Computed values

Compound, Case, Theory, Remark, Core-level Hf 4f7/2 binding-energy shift (relative to the substrate's own line) [eV]
hydroxyl-covered monoclinic HfO2(-111) with OH densities of 2.3 nm⁻² (terminal) and 2.3 nm⁻² (bridging), "Hf atom (in C6H17HfN2O; bonded to 2 N and O, and to 2 O of the surface) of the adsorbed product of the step O-Hf(NEtMe)3* + H2O → O-Hf(NEtMe)2(OH)* + HNEtMe (earlier: Hf(NEtMe)4 binds at O-H and loses NEtMe as HNEtMe), at a coverage of 0.76/nm²", HSE06 ΔSCF on r2SCAN+rVV10 geometries, "its lab check passed, but had no case like this; the product may have lower forms; less sure for a transition metal in a compound", -0.51